PBEsol on HSE06 geometries predicts that Au on Si's site next to interstitial H in diamond cubic Si [Fd-3m] (charge -1, spin 1/2, about C1 symmetry) has a summed spin population Σρ(Au) of 0.14 electrons, a summed spin population Σρ(H) of 0.02 electrons and a summed spin population Σρ(Si) of 0.84 electrons.